DFT results

- trigonal ZnGeNAs [P3m1, No. 156], neutral V_N, 36-atom cell: PBE mean outward relaxation of the nearest neighbours around the defect -0.474 angstrom, largest displacement magnitude among host-lattice atoms 0.618 angstrom
- rhombohedral PdFeSi₄ [R3̄m, No. 166], neutral V_Pd, 24-atom cell, from the pure elements: SCAN (remark: doubtful: it includes the strain energy of another functional's geometry) formation energy E_f 3.05 eV
- monoclinic AlGaY₃N₅ [Cm, No. 8], neutral V_Y (site 1 of 3), 30-atom cell: vdW-DF-cx (remark: doubtful: the moment doesn't fit the electron count, so bands are partly filled on this k-mesh) total spin magnetic moment of the cell 1.632 μ_B, largest local magnetic moment (spin contribution) 0.215 μ_B
- SnZnTe2 [R3m], In substituting for Zn, 1 in 7: PBE+D3 substitution energy E_sub 0.34 eV
- ZrRuN2 [R-3m], (11-20) surface, 6.6 Å film: PBEsol mean NN distance 2.098 angstrom, slab thickness between the outermost nuclei 4.898 angstrom, min. internuclear distance 2.071 angstrom
- CrBr3 [R-3], sheet, 2 layers: rev-vdW-DF2 valence band maximum below the vacuum level 6.33 eV
- tetragonal Al₆VZr [P4/mmm, No. 123], neutral Al_V, 32-atom cell: PBEsol average DOS within approximately ±0.4 eV of the Fermi level 0.512 states/eV per atom, spin polarisation in the vicinity of the Fermi level 15.46 %, total spin magnetic moment of the cell 3.506 μ_B, largest local magnetic moment (spin contribution) 1.114 μ_B
- monoclinic Sb₂S₃ [C2/m, No. 12], Br_S (3-fold site), 1 in 18: PET-OMat-S+D3(BJ) (machine-learned potential) substitution energy E_sub -0.12 eV